Simulation summary

At the DD-r2SCANH with spin-orbit coupling level, Al2Ge2TeO10 (P42/mnm) shows an excess of the least direct gap over the band gap by DD-r2SCANH of 0.00 eV. According to r2SCAN's bands with HSE06's correction to the gap (with spin-orbit coupling), Ge2SiSn (I-42d, no. 122) (temperature: 300, doping: 20) has a calculated band gap with spin-orbit coupling, negative for an overlap of 0.88 eV. At the r2SCAN+rVV10 level, CdInAsTe (Pmn21) shows a net magnetic moment of 0.00 μB/atom. At the r2SCAN+rVV10 level, BiVWO7 (P-1) shows a bulk modulus of 73 GPa. According to r2SCAN+rVV10, Bi3Mn4Sn (P63/mmc, no. 194) has a largest atomic moment of 4.03 μB, a magnetisation of 0.95 T, a size of the spin polarisation at Fermi level of 20 % and a lead of parallel spins over the best other order of 94 meV per magnetic atom. At the r2SCAN+U, at the ground state's structure level, Al2BeLa2O7 (P-421m, no. 113) shows an estimated depth of Ce³⁺'s 5d level below the conduction band of 0.62 eV. At the LDA level, ZrPt27Au17B6 (P3m1) shows a shear modulus of 52 GPa and a Young's modulus of 146 GPa. At the r2SCAN level, Ca2IrTaO6 (P21/c) shows a bulk modulus of 193 GPa.